Computed values

revPBE+D3 run on Zn2EuP2 (space group P-3m1, #164) finished: longitudinal sound speed cl = 4.70 km/s, transverse sound velocity vt = 2.72 km/s, Debye temperature (ΘD) = 337 K
LAK run on half-Heusler MnNiSb (space group F-43m) finished: longitudinal sound speed cl = 4.83 km/s, transverse sound velocity vt = 2.73 km/s, Debye temperature (ΘD) = 345 K; vs experiment: Debye temperature 312 K (bulk value, inelastic neutron scattering)
AM05 run on hexagonal close-packed Ti finished: longitudinal sound speed cl = 6.19 km/s, transverse sound velocity vt = 3.16 km/s, Debye temperature (ΘD) = 411 K; vs experiment: longitudinal speed of sound 6.05 km/s (iodide titanium crystal bar), transverse speed of sound 3.1 km/s (isotropic), Debye temperature 430 K (hcp)
RPBE run on scheelite-type MoSrO4 (space group I41/a, #88) finished: longitudinal sound speed cl = 4.50 km/s, transverse sound velocity vt = 2.44 km/s, Debye temperature (ΘD) = 320 K; vs experiment: longitudinal speed of sound 5.106 km/s (298 K, Hill average from single-crystal elastic constants, ultrasonic pulse), transverse speed of sound 2.712 km/s (Hill average from single-crystal elastic constants, ultrasonic pulse), Debye temperature 252 K (scheelite, from elastic constants)